According to PBEsol+D3(BJ), a phosphorus atom occupying an oxygen lattice site (next to 3 Cd and 1 Zn) in Zn2CdMgO4 in No. 160 (6.25% P-doped) (remark: doubtful) has a net spin magnetization integrated over the cell of 0.344 Bohr magnetons and a max. atomic spin moment m_s of 0.090 Bohr magnetons. According to LDA, an indium atom occupying a silicon lattice site in silicon carbide in No. 119 (+0.5% (001) epitaxial strain, dopant fraction 1/16) (remark: doubtful) has a net spin magnetization integrated over the cell of 0.000 Bohr magnetons and a max. atomic spin moment m_s of 0.000 Bohr magnetons. At the PBE level, a neutral aluminum-on-arsenic antisite (next to 1 Al and 3 In) in AlIn3P2As2 in No. 160 (periodic cell with 32 atoms) (remark: doubtful) shows a net spin magnetization integrated over the cell of 0.223 Bohr magnetons and a max. atomic spin moment m_s of 0.015 Bohr magnetons. At the PBEsol level, Cd substituting for Al (site 1 of 2) in InGaAl2P4 in R3m (1 in 8) (remark: doubtful) shows a net spin magnetization integrated over the cell of 0.293 Bohr magnetons and a max. atomic spin moment m_s of 0.025 Bohr magnetons. According to vdW-DF-cx, a neutral vacant selenium site in Mo2SeTe3 in No. 156 (periodic cell with 24 atoms) (remark: doubtful) has a net spin magnetization integrated over the cell of 0.119 Bohr magnetons and a max. atomic spin moment m_s of 0.040 Bohr magnetons. At the PW91 level, a neutral lithium-on-silicon antisite in LiSiNO in No. 29 (periodic cell with 32 atoms) (remark: doubtful) shows a net spin magnetization integrated over the cell of 0.019 Bohr magnetons and a max. atomic spin moment m_s of 0.057 Bohr magnetons. At the PBE+D3(BJ) level, a phosphorus atom occupying a selenium lattice site (site 2 of 2) in Cd5Se2Te3 in No. 160 (16.7% P-doped) (remark: doubtful) shows a net spin magnetization integrated over the cell of 0.000 Bohr magnetons and a max. atomic spin moment m_s of 0.000 Bohr magnetons. According to rev-vdW-DF2, a sulfur atom occupying a nitrogen lattice site (site 1 of 2) in boron nitride in No. 187 (1/18 substitution) has a net spin magnetization integrated over the cell of 0.999 Bohr magnetons and a max. atomic spin moment m_s of 0.092 Bohr magnetons. According to PBEsol, a neutral vacant cobalt site in O3-sodium cobalt oxide (periodic cell with 28 atoms) has a net spin magnetization integrated over the cell of 3 Bohr magnetons and a max. atomic spin moment m_s of 0.349 Bohr magnetons. At the revPBE level, an yttrium atom occupying a hafnium lattice site in Hf3GeO8 in No. 215 (1/6 substitution) (remark: doubtful) shows a net spin magnetization integrated over the cell of 1 Bohr magnetons. According to LDA, an indium atom occupying a tin lattice site in vacancy-ordered double perovskite cesium hexachlorostannate in No. 225 (1/4 substitution) (remark: doubtful) has a net spin magnetization integrated over the cell of 0.500 Bohr magnetons and a max. atomic spin moment m_s of 0.044 Bohr magnetons. At the PBE+D3(BJ) level, Sb substituting for Zr in Zr2TiSnN4Cl4 in Fmm2 (1 in 6) (remark: doubtful) shows a net spin magnetization integrated over the cell of 0.332 Bohr magnetons and a max. atomic spin moment m_s of 0.032 Bohr magnetons.